Simulation summary

| Compound | Symmetry | Functional | Result |
|---|---|---|---|
| ordered Mg0.75Zn0.25O | C2/m, #12 | r2SCAN | net magnetization 0.00 μB/atom |
| HgZn3Te4 | I-42m | G0W0 with spin-orbit coupling | theoretical Eg 1.52 eV |